Calculated properties

Compound, Space group, System, Method, Result
α-O, C2/m, at 3 GPa, r2SCAN+D3(BJ), wavenumber of the lowest-lying optical phonon at the Brillouin zone centre (negative if imaginary) 31.68 cm^-1
Au1 Br3 Fr4, Cmmm, -, DFT (r2SCAN), wavenumber of the lowest-lying optical phonon at the Brillouin zone centre (negative if imaginary) 16.44 cm^-1
In2Ga2SSe3, Pm, "-3% biaxial strain in the (001) plane, other dimensions held", PET-OMat-S+D3(BJ) (machine-learned potential), wavenumber of the lowest-lying optical phonon at the Brillouin zone centre (negative if imaginary) 45.56 cm^-1
Al3 As2 In3 Sb4, P3m1, -, PET-MAD-S 1.6 (machine-learned potential), wavenumber of the lowest-lying optical phonon at the Brillouin zone centre (negative if imaginary) 25.98 cm^-1
Al2 Cu1 Pt3, P3m1, -, DFT-PBEsol, wavenumber of the lowest-lying optical phonon at the Brillouin zone centre (negative if imaginary) 34.38 cm^-1
BaCdAl, I4/mmm, on the lattice of BaMgAl, hybrid DFT (HSE06), wavenumber of the lowest-lying optical phonon at the Brillouin zone centre (negative if imaginary) 63.16 cm^-1
Mg1 S4 Se2 Zn5, P3m1, biaxially strained by -1% in the (0001) plane, DFT (r2SCAN), wavenumber of the lowest-lying optical phonon at the Brillouin zone centre (negative if imaginary) 35.45 cm^-1; ε_∞ (isotropic average) 5.387; polarization-averaged long-wavelength refractive index 2.321; double refraction (n_e − n_o) 0.010
Ir2 Nb1 Rh1, P4/mmm, -, SevenNet-l3i5 (machine-learned potential), wavenumber of the lowest-lying optical phonon at the Brillouin zone centre (negative if imaginary) 84.31 cm^-1
MgAl2S4 (magnesium thioaluminate), P-42m, -, MACE-MPA-0 (machine-learned potential), wavenumber of the lowest-lying optical phonon at the Brillouin zone centre (negative if imaginary) 128.2 cm^-1
Hg2CuTi-type Ti2CoSi, -, using the Ti2CoGa cell parameters, DFT-PBEsol, wavenumber of the lowest-lying optical phonon at the Brillouin zone centre (negative if imaginary) 190.4 cm^-1
As1 Mg1 Sb1 Sn1, R3m, -, DFT (r2SCAN), "wavenumber of the lowest-lying optical phonon at the Brillouin zone centre (negative if imaginary) 48.05 cm^-1; lattice thermal conductivity at room temperature, averaged over x, y and z 13.00 W/m·K; lattice thermal conductivity perpendicular to the c axis at room temperature 15.77 W/m·K; phonon thermal conductivity along the c-axis at room temperature 7.472 W/m·K; direction-averaged lattice contribution to the thermal conductivity at room temperature with every element isotopically pure 13.48 W/m·K"
Hg1 Mg3 S4, P-4m2, -, rSCAN, wavenumber of the lowest-lying optical phonon at the Brillouin zone centre (negative if imaginary) 36.89 cm^-1